Calculated properties

## tetragonal La4HfAs5 [I4, #79], (100) facet, film 4.7 angstroms in thickness
DFT-PBEsol results
mean NN distance: 2.787 Å
slab thickness between the outermost nuclei: 4.251 Å
shortest interatomic distance: 2.546 Å

## tetragonal Sc5Ni4Zn [P4/mmm, #123], (110) facet, film 6.7 angstroms in thickness
DFT-r2SCAN results
mean NN distance: 2.642 Å
slab thickness between the outermost nuclei: 4.625 Å
shortest interatomic distance: 2.506 Å

## rhombohedral SrCaF2 [R-3m, #166], (11-20) facet, film 12.3 angstroms in thickness
DFT-r2SCAN results
mean NN distance: 2.302 Å
slab thickness between the outermost nuclei: 10.27 Å
shortest interatomic distance: 2.200 Å

## hexagonal Ca3Mg3In2 [P-62m, #189], (10-10) facet, film 6.9 angstroms in thickness
DFT-r2SCAN results
mean NN distance: 3.122 Å
slab thickness between the outermost nuclei: 5.343 Å
shortest interatomic distance: 3.017 Å

## Ta2WMo8 [C2/m], (001) surface, 6.8 Å film
DFT-r2SCAN results
mean NN distance: 2.599 Å
slab thickness between the outermost nuclei: 5.755 Å
shortest interatomic distance: 2.523 Å

## tetragonal PrMnGe [P4/nmm, #129], (100) facet, film 8.0 angstroms in thickness
DFT-PBEsol results
mean NN distance: 2.387 Å
slab thickness between the outermost nuclei: 6.299 Å
shortest interatomic distance: 2.097 Å

## RhIn2 [Fm-3m], (111) surface, 7.2 Å film
DFT-r2SCAN results
mean NN distance: 2.700 Å
slab thickness between the outermost nuclei: 5.301 Å
shortest interatomic distance: 2.695 Å

## tetragonal VW [P4/nmm, #129], (101) facet, film 8.2 angstroms in thickness
DFT-r2SCAN results
mean NN distance: 2.563 Å
slab thickness between the outermost nuclei: 6.965 Å
shortest interatomic distance: 2.439 Å

## hexagonal CoPt5 [P-62m, #189], (10-10) facet, film 8.2 angstroms in thickness
DFT-r2SCAN results
mean NN distance: 2.629 Å
slab thickness between the outermost nuclei: 6.625 Å
shortest interatomic distance: 2.612 Å

## hexagonal Ni6Zn2Ge [P-62m, #189], (10-10) facet, film 5.9 angstroms in thickness
DFT-r2SCAN results
mean NN distance: 2.389 Å
slab thickness between the outermost nuclei: 4.057 Å
shortest interatomic distance: 2.348 Å

## monoclinic MgZnGa [C2/m, #12], (100) facet, film 11.3 angstroms in thickness
DFT-r2SCAN results
mean NN distance: 2.633 Å
slab thickness between the outermost nuclei: 9.934 Å
shortest interatomic distance: 2.506 Å

## NpTe [Fm-3m], (110) surface, 10.8 Å film
DFT-PBEsol results
mean NN distance: 3.016 Å
slab thickness between the outermost nuclei: 9.004 Å
shortest interatomic distance: 2.960 Å